Simulation summary

1. ordered Hf₀.₅Ti₀.₅Si (010) (space group P2₁/m, no. 11), thickness t = 3.7 Å: DFT (PBEsol) density of electronic states g(E) within roughly 0.2 eV on either side of the Fermi level 0.723 states/eV per atom
2. GeHfN₈Si₄ (space group I4̄, no. 82), neutral H interstitial, 28 atoms per supercell, pure elements as reference: DFT (PBEsol) defect formation enthalpy ΔHf 1.26 eV